First-principles data

| compound | symmetry | method | cell volume per atom [Å³/atom] |
|---|---|---|---|
| Ag2BeGeTe4 | I-4 | r2SCAN+rVV10 | 28 |
| GaSnO2 | R-3m | r2SCAN | 13 |
| Ca2FeO4 | Cmce | r2SCAN+U | 12 |
| MgTi3N4 | Cmmm | r2SCAN | 10 |